Hf$_{8}$Ti$_{16}$O$_{47}$Te (Cm, no. 8) was studied in r2SCAN, where its density equals 6.11 g/cm^3, its E$_{compound}$ − E$_{competing}$ phases equals 70 meV/atom and its energy of cohesion equals 7.00 eV per atom.
InGaS$_{3}$ (Cmc2$_{1}$, no. 36) was studied in the study of doping limits (r2SCAN+rVV10, against HSE06's band edges), where its p-type pinning energy relative to the VBM equals 0.66 eV, its CBM energy minus n-type Fermi-level pinning energy equals -0.18 eV and its lesser of the p-type doping limit above E$_{V}$ and the n-type doping limit below E$_{C}$ equals -0.18 eV.